Simulation summary

trigonal CuIrRb3CsC4 (11-20) surface (P3m1, No. 156), film 5.5 angstroms in thickness; DFT-PBEsol; mean nearest-neighbor separation: 2.086 angstrom; separation of the film's two opposite outermost atomic planes: 3.859 angstrom; shortest interatomic distance d_min: 1.280 angstrom
In4TeSe2S (P3m1), P substituting for S, 1 in 4; PBE+D3(BJ); a: 4.083 angstrom; c: 16.35 angstrom; avg. dopant–NN distance (3 neighbors): 2.544 angstrom; volume change per atom: -0.684 %
AgSe (F-43m), (110) surface, 6.3 Å film; PW91; density of states within about 0.2 eV of the Fermi energy: 1.397 states/eV per atom
tetragonal BiCuOTe (100) surface (P4/nmm, No. 129), film 8.0 angstroms in thickness; DFT-r2SCAN; E_vac − E_VBM: 3.90 eV
CaH4CdO4, V(H)[0] defect (site 2 of 2) in a sheet, vs. pure elements, 20 atoms/cell; DFT-PBE; ΔE_f: 2.93 eV
monoclinic ordered GeS0.25Te0.5Se0.25 (Pm, No. 6); HSE06@PBE; theoretical electronic band gap: 1.16 eV
orthorhombic NiCoGeSi (010) surface (Pmc21, No. 26), film 11.8 angstroms in thickness; DFT-PBEsol; workfunction: 4.37 eV
rhombohedral ordered W0.5Mo0.5S2 (R3m, No. 160), Li(i)[0] defect, 24-atom simulation cell; PBE+D3(BJ); displacement d_max of the most displaced host atom: 0.088 angstrom
Nb2WVO8 (Cmm2), (010) surface, 6.8 Å film; revPBE (remark: not the ground state); magnetization M: 0.23 μ_B/atom
rock-salt lead(II) telluride (Fm-3m, No. 225), V(Te)[0] defect, 32-atom supercell, Te-rich conditions; DFT-PBE; ΔE_f: 1.95 eV
Cu2Co, (001)-oriented film, thickness ≈ 11 Å, Ni substituted for the outermost Cu; DFT-PBEsol; magnetization M: 0.81 μ_B/atom
monoclinic ordered GeS0.2Se0.2Te0.6 (010) surface (Cm, No. 8), film 8.2 angstroms in thickness; DFT-PBE; surface energy σ: 0.20 J/m²
monoclinic ordered Cd0.8Zn0.2S0.6Se0.4 (Cm, No. 8), P(S) defect (site 1 of 3), substitution level 1/9; DFT-HSE06 (remark: doubtful); total magnetic moment per cell: 0.000 μ_B; max. atomic spin moment m_s: 0.054 μ_B
ordered SiAs0.5P0.5, ultrathin sheet; PET-OMAD-S (machine-learned potential); heat of formation: -0.09 eV/atom
trigonal ordered Mg0.5Cd0.5O (P3m1, No. 156); AM05; theoretical electronic band gap: 0.82 eV
cubic Si4GeC3 (P-43m, No. 215), V(Ge)[0] defect, vs. pure elements, 32 atoms/cell; SCAN (remark: doubtful: it includes the strain energy of another functional's geometry); ΔE_f: 1.97 eV